Crystal & Space group & System & Functional & Remark & Result \\
\hline
Ti adatom on freestanding 1L-MoS2 (2H, biaxial strain ε = +2%) & - & - & r2SCAN+rVV10+SOC & such values missed their lab check & transition level above valence band (+2/+1) -0.07 eV; transition level below conduction band (+2/+1) 1.36 eV; transition level relative to the vacuum level (+2/+1) -6.08 eV; transition level above valence band (+1/0) 0.35 eV; transition level below conduction band (+1/0) 0.94 eV; transition level relative to the vacuum level (+1/0) -5.66 eV \\
diamond (C) & - & oxygen-vacancy complex (V_C–O_C), in its lowest form at each charge & r2SCAN & the spin is unsure & transition level above valence band (0/-1) 2.33 eV; pressure coefficient of the transition level's height above the valence band (0/-1) 10 meV/GPa; pressure coefficient of the transition level's depth below the conduction band (0/-1) -5 meV/GPa \\
ordered Ga0.875Al0.125As & F-43m & hydrogen interstitial (H_i), an ordered alloy & HSE06 & a lower state may be missing; spin-orbit coupling matters here, and is left out & transition level above valence band (+1/-1) 0.84 eV; transition level below conduction band (+1/-1) 0.64 eV \\
substitutional Cr on the Mo site with an adjacent H adatom in freestanding single-layer 2H-MoSe2 & - & - & rev-vdW-DF2 & the same atoms are lower as another defect; such values missed their lab check & transition level above valence band (-1/-2) 2.27 eV; transition level below conduction band (-1/-2) -0.78 eV; transition level relative to the vacuum level (-1/-2) -3.26 eV \\
sinoite (Si2N2O) & - & complex formed by carbon incorporated on the nitrogen sublattice and carbon incorporated on the nitrogen sublattice (C_N–C_N), in its lowest form at each charge & r2SCAN & not checked against measurements & transition level above valence band (0/-1) 1.82 eV; pressure coefficient of the transition level's height above the valence band (0/-1) 20 meV/GPa; pressure coefficient of the transition level's depth below the conduction band (0/-1) 47 meV/GPa \\
Pb2ZrTiO6 & R3m & Nb on Pb's site, on the 3a site with 9 O neighbours at a mean 2.77 Å & HSE06 & less sure for a partly filled d or f shell; the host's gap is unsure & transition level above valence band (0/-1) 3.48 eV; transition level below conduction band (0/-1) 0.44 eV \\
4H-SiC & P63mc & B on C's site next to a vacancy of Si, on the hexagonal site of Si and the quasi-cubic site of C, net spin 2 μB at charge -1 and 1 μB at charge -2 & HISS & the same atoms are lower as another defect; this method missed its lab check & transition level above valence band (-1/-2) 2.76 eV; transition level below conduction band (-1/-2) 0.93 eV \\
interstitial Ag atom in organosilicate glass (SiCOH) with 25% CH2 bridges & - & mean over cells' lowest sites & r2SCAN & not checked against measurements; the glass is a bond-switching model & transition level above valence band (+1/0) 3.15 eV; transition level above valence band (0/-1) 3.37 eV \\
rhombohedral LaAlO3 & R-3c & tantalum interstitial (Ta_i) & r2SCAN with HSE06 band edges & a lower state may be missing; the guest may have taken a host atom's site; spin-orbit coupling matters here, and is left out; less sure for a partly filled d or f shell; r2SCAN misplaces the host's 4f levels; an unsure finite-size correction; the host's gap may be too narrow & transition level above valence band (+5/+4) 3.27 eV; transition level below conduction band (+5/+4) 2.05 eV \\
Si2CN4 & Aea2 & antimony incorporated on the carbon sublattice (Sb_C) & DD-RSH-CAM & this method missed its lab check & transition level above valence band (0/-1) 3.06 eV; transition level below conduction band (0/-1) 4.39 eV \\
ZrSiO4 & I41/amd & cobalt interstitial (Co_i) & r2SCAN with HSE06 band edges & a lower state may be missing; less sure for a partly filled d or f shell; the host's gap may be too narrow & transition level above valence band (+2/+1) 2.79 eV; transition level below conduction band (+2/+1) 3.66 eV; transition level above valence band (+1/0) 5.20 eV; transition level below conduction band (+1/0) 1.25 eV; transition level above valence band (0/-1) 5.46 eV; transition level below conduction band (0/-1) 0.99 eV \\
a-SiO2 with one OH per six Si and one extra Co atom & - & mean over cells' lowest sites & HSE06 on r2SCAN geometries & not checked against measurements; the glass is a bond-switching model & transition level above valence band (+2/+1) 3.40 eV; transition level above valence band (+1/0) 4.08 eV; transition level above valence band (0/-1) 6.00 eV \\
ordered Hf0.5Zr0.5O2 & Pc & complex formed by a hydrogen interstitial and tungsten incorporated on the hafnium sublattice (H_i–W_Hf), net spin 0 μB at charge +3 and 1 μB at charge +2 & r2SCAN & the pair isn't bound at some charges; this method missed its lab check & transition level above valence band (+3/+2) 2.29 eV; transition level below conduction band (+3/+2) 2.18 eV \\
Se-site Sb in free-standing GaSe single layer & - & - & HSE06 & such values missed their lab check & transition level above valence band (+1/0) 0.42 eV; transition level below conduction band (+1/0) 2.43 eV; transition level relative to the vacuum level (+1/0) -5.89 eV; transition level above valence band (0/-1) 1.10 eV; transition level below conduction band (0/-1) 1.74 eV; transition level relative to the vacuum level (0/-1) -5.21 eV \\
zinc-blende GaAs & F-43m & interstitial Ti, net spin 2 μB at charge +2 and 3 μB at charge +1 & HSE06 & - & transition level above valence band (+2/+1) 0.59 eV; transition level below conduction band (+2/+1) 0.76 eV \\
lutetium atom replacing tungsten in a free-standing 2H-WS2 monolayer & - & - & HSE06 & such values missed their lab check & transition level above valence band (+1/0) -0.04 eV; transition level below conduction band (+1/0) 2.40 eV; transition level relative to the vacuum level (+1/0) -6.15 eV; transition level above valence band (0/-1) 0.99 eV; transition level below conduction band (0/-1) 1.37 eV; transition level relative to the vacuum level (0/-1) -5.12 eV \\
stibnite Sb2S3 & Pnma & interstitial C & HSE06 & a lower state may be missing; this method missed its lab check & transition level above valence band (+4/+2) 0.59 eV; transition level below conduction band (+4/+2) 1.25 eV; transition level above valence band (+2/-2) 0.96 eV; transition level below conduction band (+2/-2) 0.87 eV \\
α-Al2O3 & - & boron incorporated on the oxygen sublattice (B_O) & G0W0 from r2SCAN + r2SCAN relaxation energies & an unsure finite-size correction; a charge may not be stable; the host's gap may be too narrow; not converged with the cell's size; not checked against measurements & transition level above valence band (+5/+4) 3.12 eV; transition level above valence band (+4/+3) 2.88 eV \\
InGaZnO4 & P2/m & complex formed by a gallium vacancy and tungsten incorporated on the indium sublattice (V_Ga–W_In), with its cations ordered, on the In site with 6 O neighbours at a mean 2.19 Å, net spin 1 μB at charge +1 and 0 μB at charge 0, in a metastable form at charge +1 & HISS & the same atoms are lower as another defect; this method missed its lab check & transition level above valence band (+1/0) 1.44 eV; transition level below conduction band (+1/0) 2.60 eV \\
BN & F-43m & hydrogen interstitial (H_i), net spin 0 μB at charge +1 and 1 μB at charge 0 & HISS & this method missed its lab check & transition level above valence band (+1/0) 4.45 eV; transition level below conduction band (+1/0) 2.20 eV \\
anatase (TiO2) & - & titanium vacancy (V_Ti), net spin 1 μB at charge -3 and 0 μB at charge -4 & HISS & one charge is never the lowest (negative U); this method missed its lab check & transition level above valence band (-3/-4) 1.79 eV; transition level below conduction band (-3/-4) 2.67 eV \\
C-type Y2O3 & - & nitrogen incorporated on the oxygen sublattice (N_O), net spin 0 μB at charge +1 and 1 μB at charge 0 & HISS & one charge is never the lowest (negative U); the spin is unsure; this method missed its lab check & transition level above valence band (+1/0) 1.85 eV; transition level below conduction band (+1/0) 4.57 eV \\
ordered Mg0.25Zn0.75Se & P-43m & palladium incorporated on the zinc sublattice (Pd_Zn), an ordered alloy & HSE06 & less sure for a partly filled d or f shell; the host's gap may be too narrow & transition level above valence band (+1/0) 0.42 eV; transition level below conduction band (+1/0) 2.22 eV; transition level above valence band (0/-1) 1.40 eV; transition level below conduction band (0/-1) 1.24 eV \\
monoclinic ZrO2 & - & complex formed by germanium incorporated on the zirconium sublattice and aluminum incorporated on the zirconium sublattice (Ge_Zr–Al_Zr), in its lowest form at each charge & DD-r2SCAN & its two charges lie on unlike sites or axes; not checked against measurements & transition level above valence band (-1/-3) 4.42 eV; pressure coefficient of the transition level's height above the valence band (-1/-3) 45 meV/GPa; pressure coefficient of the transition level's depth below the conduction band (-1/-3) -43 meV/GPa \\
wurtzite GaN & - & complex formed by interstitial nitrogen and scandium incorporated on the gallium sublattice (N_i–Sc_Ga), net spin 1 μB at charge +2 and 2 μB at charge +1 & HISS & this method missed its lab check & transition level above valence band (+2/+1) 0.75 eV; transition level below conduction band (+2/+1) 3.31 eV \\
As on Se's site in free-standing monolayer 1T-SnSe2 & - & - & HSE06 & the same atoms are lower as another defect; one charge is never the lowest in HSE06 (negative U); such values missed their lab check & transition level above valence band (+1/0) 1.15 eV; transition level below conduction band (+1/0) 0.38 eV; transition level relative to the vacuum level (+1/0) -5.43 eV \\
MgZn7Se8 & F-43m & Si on Zn's site, an ordered alloy, on the 24g site with 4 Se neighbours at a mean 2.46 Å & DD-RSH-CAM & - & transition level above valence band (+2/0) 2.17 eV; transition level below conduction band (+2/0) 1.03 eV \\
Zn4SeS3 & P-43m & vanadium (V, which isn't a vacancy) on Zn's site, an ordered alloy & DD-RSH-CAM & less sure for a partly filled d or f shell; this method missed its lab check & transition level above valence band (+1/0) 1.83 eV; transition level below conduction band (+1/0) 1.88 eV \\
ordered Ga0.25Al0.75P & P-43m & tungsten incorporated on the gallium sublattice (W_Ga), an ordered alloy & r2SCAN with HSE06 band edges & spin-orbit coupling matters here, and is left out; less sure for a partly filled d or f shell & transition level above valence band (+1/0) 1.61 eV; transition level below conduction band (+1/0) 0.70 eV; transition level above valence band (0/-1) 2.16 eV; transition level below conduction band (0/-1) 0.14 eV \\
C-type Sc2O3 & - & complex formed by a scandium vacancy and nitrogen incorporated on the oxygen sublattice (V_Sc–N_O), in its lowest form at each charge & HSE06 & not checked against measurements & transition level above valence band (+2/+1) 2.28 eV; pressure coefficient of the transition level's height above the valence band (+2/+1) -22 meV/GPa; pressure coefficient of the transition level's depth below the conduction band (+2/+1) 30 meV/GPa \\
monoclinic Ga2O3 & - & complex formed by a gallium vacancy and zirconium incorporated on the gallium sublattice (V_Ga–Zr_Ga), on the Ga site with 4 O neighbours at a mean 1.84 Å and the Ga site with 6 O neighbours at a mean 2.00 Å, net spin 1 μB at charge -1 and 0 μB at charge -2, in a metastable form at charge -1 and -2 & HISS & one charge is never the lowest (negative U); this method missed its lab check & transition level above valence band (-1/-2) 2.78 eV; transition level below conduction band (-1/-2) 2.61 eV \\
iridium interstitial in amorphous SiBCN with 8% hydrogen & - & mean over cells' lowest sites & PBEsol on r2SCAN geometries & not checked against measurements; the glass is a bond-switching model; the guest binds to a flaw of the glass in some cells; an electronic state is unsure; a charge between them is left out, as it didn't stay on the guest & transition level above valence band (+1/-1) 0.89 eV \\